DFT results

GeO2 on (001) germanium (model 2), O atom (bonded to 2 Ge at 1.73 to 1.88 Å with an angle of 138°; 0.0 Å from the defect's centre; 4.4 Å into the amorphous GeO2 from the interface) at an O dangling bond (backed by one Ge) (charge -1; 4.4 Å into the amorphous GeO2 from the interface) in a stack | r2SCAN ΔSCF on HSE06 geometries (remark: atoms' shifts narrowly missed their lab check; one small model of the interface) | ΔE_B(O 1s) relative to the same atom in the defect-free system -1.46 eV
the aqueous cleavage of the Si-O bond of Si(OSiH3)2(OH)-OH (a cluster model of SiO2) by acid hydrolysis with H3O⁺, 3 further explicit waters, etchant at 1 mol/L, associative path | ωB97M-V/SMD//B3LYP-D4 (remark: this method missed its lab check; probably too high, as the hydronium must stay beside the bond) | electronic energy of the reactant complex relative to the isolated reactants -36.3 kJ/mol | relative electronic energy of TS1 (Si–O bond forming, separated reactants = 0) 8.1 kJ/mol | E_elec rel. to isolated reactants (INT, adduct) -2.7 kJ/mol | relative electronic energy of TS2 (Si-O scission, separated reactants as zero) 8.1 kJ/mol | product complex (PC) electronic energy relative to infinitely separated reactants -39.3 kJ/mol
SiC in P63mc, interstitial F at the C core of the basal 30° Shockley partial, 4H polytype, Burgers vector 1/3⟨1-100⟩, line along ⟨11-20⟩, glide plane (0001), core structure: glide set, with its core atoms paired along the line, one defect per 12.3 Å of line | r2SCAN | F nearest-neighbour distance at the dislocation core (q = -1) 1.88 Å | Löwdin charge on F at the dislocation core in charge state -1 -0.50 e | distance of the lowest-energy site from the dislocation core centre, charge state -1 0.1 Å | excess Voronoi volume, in the undecorated dislocation core, of the lowest-energy site for defect charge -1 2.8 %
amorphous gallium-zinc oxide (1:2 Ga:Zn), O atom (bonded to 2 Ga and 2 Zn; 3.76 Å from the defect) at interstitial H (charge +1; as a hydroxyl; nearest metals Ga at 2.4 Å, Zn at 2.5 Å, Zn at 2.6 Å, Zn at 2.8 Å and Ga at 2.9 Å) | LAK on r2SCAN geometries (remark: such values missed their lab check; a learned potential made the glass; includes a lasting rearrangement of the glass) | ¹⁷O QCC (C_Q) -3.33 MHz
low-density a-InGaZnO4 (ρ = 5.53 g/cm³), O atom (bonded to 3 In; to 4 In without the defect; 2.52 Å from the defect) at an O vacancy holding two H (charge 0; as two H on metals; the missing O was bonded to 3 In and 1 Ga; nearest metals Ga at 1.9 Å, In at 2.3 Å, In at 2.4 Å, In at 2.8 Å and Zn at 3.3 Å) | r2SCAN (remark: such values missed their lab check; a learned potential made the glass; includes a lasting rearrangement of the glass) | ¹⁷O QCC (C_Q) -4.15 MHz | quadrupolar asymmetry parameter η_Q 0.85
zincblende AsB, As_B center, μ_tot(q = +2) = 0 μB, μ_tot(q = +1) = 1 μB | DD-r2SCAN | configuration coordinate displacement ΔQ for the +2/+1 transition 0.79 amu^½ Å | maximum atomic displacement between charge states +2 and +1 0.04 Å
hydroxyl-covered (0001) face of alpha-Al2O3 with 15.3 bridged OH groups/nm², band of the O-H stretch of hydrogen-bonded OH bonded to two Al (mixed with the O-H stretch of weakly hydrogen-bonded OH bonded to two Al; one mode per cell) at the reacting site after the step O-H* + SiH2Cl2 → O-SiH2Cl* + HCl, simulation cell of 1.4 nm² | r2SCAN+rVV10 (remark: the product may have lower forms) | d_avg of the bonds involved in the stretching mode 0.959 Å | longitudinal Cartesian force constant between the bonded atoms 49.2 eV/Å² | participation of the named motion in the band 52 % | hydrogen-bond length from H to H 1.72 Å
the aqueous conversion of [Fe(C4H14N3)(OH)(H2O)3]³⁺ (octahedral, sextet, ligand bound by 2 amine N, protonated at amine N) to [Fe(C4H15N3)(OH)2(H2O)3]³⁺ (octahedral, sextet, ligand bound by 1 amine N, protonated at amine N ×2), balanced by liquid water; ligand, in any protonation state: diethylenetriamine | LC-ωPBE-D3(BJ)/SMD//B3LYP-D4 with no outer waters (remark: not checked against measurements) | ΔG°(25 °C) -1.9 kJ/mol
GaN, As_N-Be_Ga, charge +1, atom: Be with 3 N at 1.68 to 1.74 Å and 1 As at 2.21 Å, part of the defect | HSE06 ΔSCF on r2SCAN geometries (remark: such values missed their lab check, which had only other elements) | Be 1s core-level shift with respect to Be_Ga in the -1 charge state 0.88 eV
(2×1) phase of Cl-covered Ge(001), reaction SiH2(g) + Cl* → SiH2Cl* (insertion in a surface bond) at a surface Ge atom, surface supercell of 2.56 nm² | r2SCAN+rVV10 (remark: not checked against measurements; a structure isn't fully relaxed; other bonds change too) | E(product) − E(separated reactants) -3.38 eV
AlEt3 adsorbed on fluorinated bixbyite In2O3(111), with 3.4 bridging F per nm², molecular adsorption, coverage 0.56 nm⁻² | r2SCAN+rVV10 (remark: at best metastable, as a reacted form is lower in r2SCAN+rVV10) | shortest interfacial C-In bond, adsorbate C to substrate In 2.37 Å | shortest interfacial Al-O bond, adsorbate Al to substrate O 1.82 Å | largest change in Al-C bond length on adsorption 0.276 Å
SiH2Cl adsorbed on Br-precovered (6.5 nm⁻²) Si-terminated NbSi2(10-12), A = 1.53 nm² | rev-vdW-DF2 (remark: this method missed its lab check on clean surfaces; the surface itself rearranges) | ΔE_form with SiH4, HCl and H2 gases as the energy reference -0.83 eV | shift in adsorption energy vs. the clean surface (positive if weaker) 0.95 eV